Simulation summary

aqueous-phase scission of the tin–oxygen bond in Sn(OH)3-OSn(OH)3 (a molecular model for SnO2) by the F⁻ ion, no further explicit waters, etchant at 1 mol/L, a path on which the metal first binds the new group by ωB97M-V/C-PCM//B3LYP-D4 (remark: this method missed its lab check; the change with temperature is unreliable; the metal has fewer neighbors than in many solids, so may react far more easily than its film; the metal may hold too few waters; with so few waters the separated reactants lie too high, so the etchant seems too reactive; ωB97M-V's barriers on metals are below measured ones; forms with a further bridge, which can be much lower, were left out) -> log10 of the Eyring rate per bond in s⁻¹ (80 °C, 1 mol/L of etchant) -4.8
breaking of the V-O bond in a cluster model of V2O5, VO(OH)2-OVO(OH)2, on reaction with HF2⁻ in the aqueous phase, 3 further explicit waters, etchant at 1 mol/L, a path on which the metal first binds the new group by r2SCAN-D4/SMD//B3LYP-D4 (remark: this method missed its lab check; the change with temperature is unreliable; the metal has fewer neighbors than in many solids, so may react far more easily than its film; the metal may hold too few waters; ωB97M-V's barriers on metals are below measured ones; forms with a further bridge, which can be much lower, were left out) -> log10 of the Eyring rate per bond in s⁻¹ (80 °C, 1 mol/L of etchant) 8.5